DFT results

When MgNi2Al (P4/mmm) (+2.25% uniaxial strain along [110]) is calculated with r2SCAN+rVV10, the DOS within ~0.2 eV of E_F is 0.536 states/eV per atom, the mean carrier speed at the Fermi energy is 4.949 10⁵ m/s, the strain energy per atom is 3.223 meV atom⁻¹ and the tension-positive uniaxial stress is 3.889 GPa. When CuIr2Y2 (Immm) (in the Y2Ir2Ag lattice) is calculated with N12, the DOS within ~0.2 eV of E_F is 0.538 states/eV per atom.